r2SCAN gives an O atom (bonded to 1 In and 2 Ga; 3.62 Å from the defect) at interstitial H (charge +1; as a hydroxyl; nearest metals In at 2.4 Å, Ga at 2.4 Å, Ga at 2.5 Å, In at 2.6 Å and In at 3.8 Å) in amorphous In-Ga-O with In:Ga = 1:1 (remark: such values missed their lab check; a learned potential made the glass) a C_Q(¹⁷O) of 3.46 MHz and an EFG asymmetry parameter η of 0.83.
harmonic transition-state theory on optB88-vdW//rev-vdW-DF2 predicts that the reaction Al(C2H5)3I* → Al(C2H5)3* + I* on Al/Cu-terminated η2-CuAl(001) (axes b < c < a) (remark: the same calculation in rev-vdW-DF2 missed its lab check on barriers; only an estimate, as no saddle converged) has a base-10 logarithm of the forward reaction rate constant in s⁻¹ at 200 °C of 8.1, a base-10 logarithm of the forward reaction rate constant in s⁻¹ at 300 °C of 9.0, a base-10 logarithm of the forward reaction rate constant in s⁻¹ at 400 °C of 9.6 and a log10 of the reverse reaction rate per site in s⁻¹ at unit coverages and 300 °C of 6.4.
PBEsol ΔSCF on HSE06 geometries predicts that a Si atom (bonded to 4 O at 1.60 to 1.62 Å; 3.4 Å from the defect's centre; 4.1 Å into the amorphous SiO2 from the interface) at interstitial H (charge +1; 3.3 Å into the amorphous SiO2 from the interface) in a stack of Al2O3 on SiO2 (both amorphous) (remark: atoms' shifts narrowly missed their lab check; one small model of the interface; the frozen core made Si's shifts 12% too large in test molecules) has a Si 2p core-level shift with respect to the mean binding energy in the interior of a-SiO2 without the defect of 0.74 eV, a ΔE_init(Si 2p) relative to the mean binding energy inside defect-free a-SiO2 of 0.79 eV and a Si 2p binding energy shift arising from final-state effects, relative to the average line inside the amorphous SiO2 in the absence of the defect of -0.05 eV.
r2SCAN gives Ru-site Al at the coincidence interface of RuAl(110) on O-terminated α-quartz SiO2(0001) (antisite on an Ru site, 2.5 Å from the interface, 1.26 nm²/antisite, 10:6 matched surface cells, rotated 0°, SiO2 strained by 1.1%/-1%) (remark: not checked against measurements; an idealized interface, with no sites tried inside the SiO2; the partner has distorted; the host has moments that may be an artifact; the interface was relaxed in a higher electronic state) an E_seg vs. substitutional solute in bulk RuAl (E_seg < 0: segregation favored) of -2.01 eV.
r2SCAN predicts that a Ge-on-Si substitution (Ge_Si) in orthorhombic ZrSi2 [No. 63] (energetically preferred site among the inequivalent ones) has a q_Bader(Ge) of -0.63 e, a local magnetic moment on Ge of 0 μ_B, a relaxation volume of 2.2 Å³, a shortest germanium-silicon distance of 2.64 Å and a shortest germanium-zirconium distance of 2.84 Å.
r2SCAN on r2SCAN+rVV10 geometries gives a surface Co atom (bonded to 7 Si, and to Ti of the adsorbate; 0.5 Å below the adsorbate-free surface's top heavy atom) beside intact adsorbed TiBr4 on Si-terminated bare CoSi2(111) surface (outermost trilayer Si-Co-Si) (coverage 0.91 × 10¹⁴ cm⁻²) (remark: partly dissociated, with a bond stretched by over 18%; at best metastable, as a reacted form is lower) a Bader effective charge of cobalt in the ground state of -1.22 e and an atoms-in-molecules (AIM) charge on Co with the core vacancy present and its charge counted of -0.92 e.
RPBE//rev-vdW-DF2 gives the reaction Ir(EtCp)(chd)* → Ir(cyclo[CH2CHCHCHCHCH])(EtCp)* + H* on Ir(211) precovered with 1.6 (EtCp) per nm² (1.82 nm² cell, chd: 1,3-cyclohexadiene) an ETS − E(gas-phase reactant) of 1.89 eV.
LAK on r2SCAN geometries gives an O atom (bonded to 1 In and 2 Ga; 3.65 Å from the defect) at an O vacancy (charge +2; the missing O was bonded to 1 In and 2 Ga; nearest metals Ga at 1.8 Å, In at 2.1 Å, Ga at 2.6 Å, Ga at 3.2 Å and In at 3.3 Å) in amorphous In-Ga oxide (In:Ga = 1:2) (remark: such values missed their lab check; a learned potential made the glass; includes a lasting rearrangement of the glass) a C_Q(¹⁷O) of 4.77 MHz.
r2SCAN on r2SCAN+rVV10 geometries gives an O atom (bonded to H and C) of intact adsorbed HCOOH on bare Cu2O (111) substrate (coverage 0.81 × 10¹⁴ cm⁻²) (remark: another termination may be more stable; the surface is metastable, as it has a lower form; partly dissociated, with a bond stretched by over 18%; includes a rearrangement of the slab) a Bader effective charge of oxygen in the ground state of -1.22 e.
HSE06 on r2SCAN geometries predicts that an O atom (bonded to 1 In, 1 Ga and 1 Zn; 3.95 Å from the defect) at interstitial H (charge +1; as a hydroxyl; nearest metals Ga at 2.3 Å, In at 2.6 Å, In at 2.8 Å, Ga at 3.1 Å and In at 3.2 Å) in amorphous In-Ga-Zn oxide (In:Ga:Zn = 2:1:1) (remark: such values missed their lab check; a learned potential made the glass; includes a lasting rearrangement of the glass) has a C_Q(¹⁷O) of 6.07 MHz.
G0W0@ωB97X-D3(BJ)//ωB97X-D3(BJ) gives gaseous Rh(CO) (name: carbonylrhodium) (remark: not checked against measurements) a binding energy of occupied level 1, counted from the highest, with levels of like energy grouped of 7.5 eV, a binding energy of occupied level 2, counted from the highest, with levels of like energy grouped of 8.2 eV, a binding energy of occupied level 3, counted from the highest, with levels of like energy grouped of 9.0 eV, a binding energy of occupied level 4, counted from the highest, with levels of like energy grouped of 9.3 eV, a binding energy of occupied level 5, counted from the highest, with levels of like energy grouped of 9.6 eV and a binding energy of occupied level 6, counted from the highest, with levels of like energy grouped of 10.0 eV.
PBEsol on HSE06 geometries gives Li on Ga's site next to interstitial Be in wurtzite GaN [P63mc] (charge +1, spin 1/2, about Cs symmetry, nucleus: Ga with 4 N at 1.94 to 1.95 Å, 3.49 Å from the atom with the most spin) a ⁶⁹Ga quadrupole coupling constant of -1.12 MHz and a Voronoi spin population of the atom of -0.001 electrons.
HSE06 predicts that the Hf–Na complex (Hf_Si–Na_i) in low quartz (SiO2) (charge 0, spin 1/2, about C1 symmetry, nucleus: O with 1 Si at 1.60 Å and 1 Hf at 1.95 Å, 1.95 Å from the atom with the most spin) (remark: this charge is never the stable one) has a ¹⁷O HFC principal value Aii (lowest in magnitude) of -6.08 MHz, a ¹⁷O HFC principal value Aii (second largest in magnitude) of -7.56 MHz, an oxygen-17 hyperfine interaction tensor eigenvalue farthest from zero of -13.2 MHz and a core contribution to the ¹⁷O Fermi contact term of 0.77 MHz.
HSE06 ΔSCF on r2SCAN geometries predicts that the O–W complex (O_S–W_Mo) in 2H-MoS2 (2H polytype, at the measured lattice, charge 0, atom: O with 1 W at 2.05 Å and 2 Mo at 2.08 Å, part of the defect) (remark: such values missed their lab check) has an O 1s core-level binding energy shift relative to substitutional O on the S site in charge state 0 of 0.13 eV.
rev-vdW-DF2//r2SCAN+rVV10 gives the ligand transfer F* + Hhfac → hfac* + HF, which hands hfac to a top Hf atom (originally bonded to 5 F and 1 O) on amorphous HfO2 with 6.7 F per nm² (1.19 nm² cell) (remark: r2SCAN+rVV10 missed its lab check on barriers; a higher saddle may lie on the way; a lower path may exist; a more strongly bound state lies off this path; one patch of a glass that a learned potential made; the barrier may be largely the molecule's release from another site; the surface is metastable, as it has a lower form) an overall activation barrier including product desorption (maximum energy increase from any state to a subsequent one) of 0.98 eV.
r2SCAN on HSE06 geometries predicts that the B–Ge complex (B_Al–Ge_Al) in wurtzite AlN [No. 186] (charge 0, spin 1/2, about C1 symmetry, nucleus: Al with 4 N at 1.88 to 1.90 Å, 6.12 Å from the atom with the most spin) (remark: this charge is never the stable one) has a quadrupole coupling constant CQ(²⁷Al) of 2.14 MHz and a Voronoi spin population of the atom of 0.012 electrons.
r2SCAN+rVV10 predicts that a free-standing (011) film of 8 cation layers cut from polar orthorhombic (Pca21) Hf0.5Zr0.5O2 (polar axis c, Hf and Zr in alternate planes, bare) (remark: not checked against measurements; it may have no barrier to the lower form; only metastable) has a cation layer 1 effective coordination number (layers numbered from the +P face) of 5.3, a cation layer 2 effective coordination number (layers numbered from the +P face) of 6.7, a cation layer 3 effective coordination number (layers numbered from the +P face) of 6.3, a cation layer 4 effective coordination number (layers numbered from the +P face) of 6.3, a cation layer 5 effective coordination number (layers numbered from the +P face) of 6.6 and a cation layer 6 effective coordination number (layers numbered from the +P face) of 6.8.
HSE06 on r2SCAN+rVV10 geometries gives an AbC AbC parallel bilayer, CdI2-type ZnBr2 on ZrS2 (sites labeled bottom to top, uppercase for anions and lowercase for cations, strained to the same lattice parameter) (remark: not checked against measurements) a theoretical Eg of 2.1 eV.
r2SCAN+rVV10 gives the reaction C2H5* + H* → C2H6(g) (recombinative desorption) at a threefold atom at the trench's edge and the dimer atom that it bears (In-C2H5 and As-H) on otherwise clean InAs(001) with the β2(2×4) reconstruction (2.96 nm² slab cell) (remark: this method missed its lab check on barriers; a higher saddle may lie on the way) a barrier height of 1.58 eV and an Ea,rev (from adsorbed products) of 2.19 eV.
rev-vdW-DF2 gives dissociation of adsorbed CN into C and N adatoms on the Al-terminated Ni2Al3(10-11) surface a C-N separation at the saddle point for the dissociating bond of 2.01 Å, a ν_imag of the transition state (magnitude, slab frozen) of 392 cm^-1, a net adsorbate charge at the transition state from Bader analysis of -3.67 e and a ZPE correction to Ea,fwd of -0.06 eV.
HISS predicts that interstitial H near the interface of SiO2 on the polar faces of 4H-SiC (3.1 Å into the amorphous SiO2 from interface 2, the C face, (000-1), of 4H-SiC against SiO2, bonded to 1 O at charge +1, bonded to 1 O at charge -1, Fermi level at the VBM of 4H-SiC, against H2 molecules) (remark: one site in one model; its rebonding leaves an atom further out short of a bond; the H stays a proton, with its electrons on the stack's own atoms; not checked against measurements) has a defect formation energy in charge state 0 of -1.43 eV and a defect formation energy in charge state -1 of 0.93 eV.
RPBE predicts that a regular bond between Ga and O near the interface of amorphous SiO2 on β-phase Ga2O3(-201) (0.0 Å into the β-Ga2O3 from interface 1, total charge 0, reaction: Ga-O + HF → Ga-F + H-O) (remark: one path at one site in one model; may include a change elsewhere in the stack; not checked against measurements) has a ΔE = E_final − E_initial of 0.42 eV.
ωB97M-V/C-PCM//B3LYP-D4 predicts that aqueous H2O2 oxidation, with HCl participating, of the Ge–Si bond in a cluster mimicking SiGe (GeH2(OH)-SiH3) (3 more explicit waters, c(etchant) = 1 mol/L, etchant preassembled, oxidation in multiple steps) (remark: this method missed its lab check; ωB97M-V's barriers for Ge and SiGe are far above those from measured etch rates) has a maximum Gibbs energy rise from the reactants or any minimum to a later transition state at 25 °C of 81.4 kJ/mol and a log10 k (Eyring, per bond, k in s⁻¹, 25 °C, 1 M preassociated etchant) of -1.5.
r2SCAN gives Hf_Ta substitutional defect in amorphous Ta50Si20N30 (site-averaged) (remark: not checked against measurements; a learned potential made the glass; sites were chosen for an easy hop of the host's atom) an Eb(solute–V_Ta), neighbouring pair, positive for attraction of 0.27 eV, a jump barrier into an adjacent tantalum vacancy of 1.53 eV and an excess activation energy of vacancy-mediated hopping over Ta's own (hop barrier difference less vacancy binding) of -0.67 eV.